Task: estimate the r²SCAN on a learned potential's geometries result for an extra O atom in amorphous TiB2 (mean over cells) (remark: a learned potential made the glass; too high, as those sites weren't relaxed in DFT).
Answer: median site-energy offset above the most stable site, excluding it 3.25 eV

Task: estimate the r²SCAN on a learned potential's geometries result for one additional O atom incorporated in an amorphous Ru₇₂B₂₈ matrix (results from individual cells averaged) (remark: a learned potential made the glass; too high, as those sites weren't relaxed in DFT).
Answer: median site-energy offset above the most stable site, excluding it 1.68 eV